## CrAsS2 in C2/m, on the lattice of CrSbS2
HSE12s results
mean density of states in a window of roughly ±0.4 eV centred on EF: 0.164 states/eV per atom
maximum local spin moment: 3.026 Bohr magnetons

## V5Mn4Cu in P4/mmm, at 6 GPa
SevenNet-l3i5 (machine-learned potential) results
V/N: 11.7 A^3/atom

## NaLaTi2O6 in P4/mmm
SevenNet-0 (machine-learned potential) results
incompressibility: 173 GPa

## PtTi3 in Pm-3m
DFT (PBEsol) results
enthalpy of formation: -0.49 eV/atom

## Mo2Ti2CN in Imm2, (100) plane strained biaxially by -1.5%
DFT (PBEsol) results
V/N: 12.1 A^3/atom

## VAu2 in Cmcm, -4.5% uniaxial strain along [100]
DFT (PBEsol) results
d_max from Au to its first coordination shell: 2.799 Å
mean strain normal to the load axis: 1.424 %

## Ni2RuTi2Si5 in I4mm, ordered I4mm structure with 56% unlike-atom pairs
DFT (PBEsol) results
V/N: 12.6 A^3/atom

## ZnS in P63mc
hybrid DFT (HSE06) results
computed lowest direct band-gap energy E_dir: 3.403 eV
lab value: ZnS (zinc blende, F-43m): band gap 3.68 eV (direct, bulk)